At the PBEsol level, the band of the Ge-H stretch of GeH bonded to three Si (one mode per cell) at the reacting site after the step H2O(g) → OH* + H* (at neighbouring atoms of two dimers in one row (bare Ge and bare Ge)) on clean, 2×1-reconstructed (001) face of silicon (computational cell 2.4 nm² in area) (remark: not checked against measurements; the product may have lower forms) shows an IR intensity per cell with the field normal to the surface of 14 km/mol.

At the PBEsol level, the band of the torsion of OH bonded to Si (one mode per cell) at the reacting site after the step O-SiMe3* + ZrCl4 → O-ZrCl3* + SiMe3Cl (earlier: SiMe3(NMe2) binds at O-H and loses NMe2 as HNMe2) on α-cristobalite SiO2(101) with 4.9 single silanols per nm² (1.6 nm² cell) (remark: not checked against measurements; the product may have lower forms) shows an IR intensity per cell with the field normal to the surface of 3.8 km/mol.

At the rev-vdW-DF2 level, the band of the symmetric C-H stretch of CH3 bonded to C (3 modes per cell) at the reacting site before the step O-SiH2(NHtBu)* + H2O → O-SiH2(OH)* + tBuNH2 (earlier: SiH2(NHtBu)2 binds at O-H and loses NHtBu as tBuNH2) on a-InGaZnO4 surface at a coverage of 6.9 OH/nm² (computational cell 1.2 nm² in area) (remark: not checked against measurements; one small patch, and a learned potential made the glass) shows an IR intensity per cell with the field normal to the surface of 9.2 km/mol.